First-principles data

Task: estimate the PBEsol+DMFT result for ordered Zr0.75Ti0.25O2 in I-42m (+0.8% biaxial strain in the (001) plane).
Answer: maximum dynamically screened moment of a d shell in the paramagnetic state 0.013 μB and instantaneous d-shell moment (maximum over sites) 1.183 μB

Task: estimate the PBEsol+DMFT result for YTiCl6 in Fm-3m.
Answer: maximum dynamically screened moment of a d shell in the paramagnetic state 0.983 μB and instantaneous d-shell moment (maximum over sites) 1.383 μB

Task: estimate the PBEsol+DMFT result for Mg2MnGa3 in R-3m.
Answer: maximum dynamically screened moment of a d shell in the paramagnetic state 2.001 μB and instantaneous d-shell moment (maximum over sites) 2.664 μB

Task: estimate the PBEsol+DMFT result for Ca2Ni3As in R-3m.
Answer: maximum dynamically screened moment of a d shell in the paramagnetic state 0.066 μB, instantaneous d-shell moment (maximum over sites) 0.938 μB and m*/m_band 1.260

Task: estimate the PBEsol+DMFT result for Ni8Al2P in Immm (+1.2% uniaxial strain along [100]).
Answer: maximum dynamically screened moment of a d shell in the paramagnetic state 0.106 μB, instantaneous d-shell moment (maximum over sites) 1.006 μB and m*/m_band 1.428

Q: What does PBEsol+DMFT give for Nb2AlC MAX phase in P6_3/mmc?
A: The maximum dynamically screened moment of a d shell in the paramagnetic state is 0.062 μB, the instantaneous d-shell moment (maximum over sites) is 1.696 μB and the m*/m_band is 1.081.

Task: estimate the PBEsol+DMFT result for Zr3NiO in Cmcm (+2.25% biaxial strain in the (010) plane).
Answer: maximum dynamically screened moment of a d shell in the paramagnetic state 0.039 μB, instantaneous d-shell moment (maximum over sites) 1.058 μB and m*/m_band 1.057

Q: What does PBEsol+DMFT give for CoNi2Pb in P4/mmm?
A: The maximum dynamically screened moment of a d shell in the paramagnetic state is 0.857 μB, the instantaneous d-shell moment (maximum over sites) is 1.546 μB and the m*/m_band is 2.353.